Calculated properties

Cu at a Σ = 5 (001) twist boundary in fcc Rh, solute coverage of one atom per 0.72 nm² by RPBE (remark: the same calculation in r2SCAN missed its lab check) → energy change on moving the solute from a substitutional site in bulk Rh to the most stable segregation site -0.20 eV